[r²SCAN] AlLi4O2 (R-3m): computed energy band gap = 0.00 eV
[HSE] AcAlO3 (Pm-3m): computed energy band gap = 5.59 eV
[HSE] zinc-blende ZnS (F-43m): computed energy band gap = 3.43 eV [experiment: band gap = 3.68 eV (cubic, 298 K)]
[HSE] cubic CdIn2S4: computed energy band gap = 2.29 eV [experiment: band gap = 2.2 eV (spinel, 298 K, indirect)]
[HSE] CuMg2GaTe4 (I-42m): computed energy band gap = 1.90 eV
[r²SCAN] AlBe6Fe7 (P4/mmm): computed energy band gap = 0.00 eV
[G0W0 with spin-orbit coupling] AsIn3Se3 (Pmm2): computed energy band gap = 1.22 eV
[r²SCAN+rVV10] LiO3ScZn (Pnma): computed energy band gap = 3.54 eV